DFT results

Within DFT-r2SCAN, Mo2Nb2CN3 (P3m1) is found to have a computed band gap of 0.00 eV. Within mBJ, InGaAl2O6 (R3) is found to have a computed band gap of 4.79 eV. Within DFT-PBEsol, spinel CoNi2S4 (Fd-3m) (at 4 GPa) is found to have a computed band gap of 0.00 eV. Experimentally, CoNi2S4 (spinel, Fd-3m) at ambient pressure has a band gap of 0 eV (metallic, no gap). SrZrO3 (R3m) (on the lattice of SrTiO3) was studied in GW (G₀W₀@PBE), where its computed band gap equals 5.49 eV.